DFT results

| Crystal | Space group | System | Functional | Remark | Result |
|---|---|---|---|---|---|
| amorphous In-Ga oxide (In:Ga = 1:5) | - | O atom (neighbours Ga at 1.88 Å (which has 4 O), Ga at 1.90 Å (5 O), Ga at 1.91 Å (5 O)), defect-free, quenched sample 8 | DFT (r2SCAN) | not checked against measurements; a learned potential made the glass | initial-state O 1s core-level shift (CLS) from the mean O binding energy in the defect-free film 0.52 eV |
| α-Al2O3 | R-3c | C on O's site next to Hf on Al's site, charge +1, atom: C with 1 O at 1.73 Å, 3 Al at 1.97 to 2.01 Å and 1 Hf at 2.17 Å, part of the defect | r²SCAN ΔSCF | such values missed their lab check | initial-state contribution to the C 1s core-level shift relative to substitutional C on the Al site in charge state +1 -7.79 eV |
| threefold-coordinated As with a dangling bond (bonded to one Al, one Ga and one In) near the interface of Al2O3 on As-terminated (001) In0.5Ga0.5As | - | 1.0 Å into the In0.5Ga0.5As from interface 2, the lower As-terminated (001) face of In0.5Ga0.5As against Al2O3, total charge -1, reaction: As-H → bare As + H in a nearby bond | hybrid DFT (HSE06) | one path at one site in one model; the bonds that change differ from those named; not checked against measurements | forward energy barrier 0.96 eV; reverse energy barrier 0.89 eV; E_FS − E_IS 0.07 eV |
| amorphous In-Ga-Zn oxide (In:Ga:Zn = 1:4:1) | - | Ga atom (bonded to 4 O at 1.83 to 1.91 Å) (the 2nd highest in coupling of 3 such), defect-free, quenched sample 8 | DFT (r2SCAN) | such values missed their lab check; a learned potential made the glass | ⁷¹Ga quadrupolar coupling constant C_Q 10.8 MHz; quadrupole asymmetry parameter η 0.85 |
| interstitial hydrogen near the interface between amorphous ZrO2 and the underlying amorphous Al2O3 | - | depth of 0.3 Å in amorphous Al2O3 from interface 2, 1 O neighbor(s) in charge state +1, 2 Zr neighbor(s) in charge state -1, E_F = E_VBM of a-ZrO2, referenced to molecular H2 | DFT (r2SCAN) | one site in one model; its depth differs with its charge; not checked against measurements | defect formation energy in charge state +1 -2.23 eV |
| vacant O site near the boundary between non-crystalline SiO2 and non-crystalline InGaZnO4 | - | 0.8 Å into the amorphous InGaZnO4 from interface 1, total charge +2, reaction: among the atoms of H in the O vacancy + H on a nearby anion, a step that breaks Zn-O, Zn-O, O-H and Si-H and forms Ga-O, Zn-O, Zn-O, O-H and Si-H | r²SCAN + transition-state theory with a kT/h prefactor | one path at one site in one model; a more direct path may be much lower; an end point may not be fully relaxed; only one step of a longer route, starting from an intermediate; not checked against measurements | common logarithm of the zero-point-corrected back-reaction rate in s⁻¹ at 125 °C 4.0; common logarithm of the zero-point-corrected back-reaction rate in s⁻¹ at 400 °C 7.8 |
| aqueous cleavage of the Si-Ge bond of Si(OH)2-Ge on an edge of a ten-atom cage cut from silicon and capped with H, as on a (100) face, with Si elsewhere (a cluster model of SiGe) by water | - | model with 3 extra explicit waters, reacting associatively in pure water | ωB97M-V/SMD//B3LYP-D4 | this method missed its lab check; ωB97M-V's barriers for Ge and SiGe are far above those from measured etch rates | ΔE‡_elec(gas) contribution to ΔG‡ (25 °C) 3.4 kJ mol⁻¹; solvation contribution to the Gibbs free energy of activation (implicit solvent, 25 °C) -7.6 kJ mol⁻¹; ZPE correction to the activation free energy at 25 °C 7.7 kJ mol⁻¹; thermal enthalpy correction to ΔG‡ (excluding ZPE) at 25 °C 1.5 kJ mol⁻¹; −TΔ‡S (25 °C) 43.7 kJ mol⁻¹ |
| tetragonal GeO2 | - | defect pair of an aluminum dopant on a germanium site and a gallium dopant on a germanium site, charge -1, spin 1/2, about Cs symmetry, nucleus: Ge with 6 O at 1.86 to 1.93 Å, 3.32 Å from the atom with the most spin | DD-PBE0 on HSE06 geometries | the isotropic part lacks core polarization | isotropic hyperfine coupling A_iso of the ⁷³Ge nucleus 1.31 MHz; anisotropic ⁷³Ge hyperfine coupling constant b (A∥ = a + 2b) -0.06 MHz |
| ferroelectric Pca2_1 Hf0.5Zr0.5O2(001) film sandwiched between O-terminated RuO2(100) electrodes under short-circuit conditions | - | 8 cation planes thick, ordered alloy, rutile RuO2 strained to fit the film, abrupt single-domain model, polarization counted from cubic fluorite, with 1/2 O added and 1/2 H added for each outermost cation at its top interface, polarized away from the top interface | TASK on r²SCAN+rVV10 geometries | not checked against measurements; sensitive to spin; the film became distorted at an interface; sensitive to spin in the reference capacitor; the reference film became distorted at an interface | top-interface CBO shift from the stoichiometric-interface value 0.15 eV |
| Ta2N | P-31m | Na migration by the interstitial mechanism | PBEsol on r²SCAN geometries | not checked against measurements | in-plane migration barrier, (001) plane 0.68 eV; E_m (3D) 1.36 eV; highest saddle-point energy along the Na diffusion path relative to bulk Na 9.42 eV |
| ordered Hf0.5Zr0.5O2 | Pc, No. 7 | gold dopant on a hafnium site, N↑ − N↓ equivalent to 0 μB at q = -3 and 1 μB at q = -4 | hybrid DFT (HSE06) | it has rearranged away from the named sites; one charge is never the lowest (negative U); such energies were too low in their lab check | vertical excitation energy from the defect level to the CBM, initial charge state -4 1.86 eV |
| bare hexagonal La2O3(0001) | - | ordered monolayer of the carboxylic acid C7H6O2 (R-COOH → RCOO* + H*, R = phenyl, H* on a surface anion), 3.74 molecules per nm², 2 per cell | BEEF-vdW on rev-vdW-DF2 geometries | this kind of calculation missed its lab check; such changes were mostly too negative; includes a rearrangement of the surface | coating-induced work function change Δφ from the vacuum level shift under flat-band conditions -1.16 eV |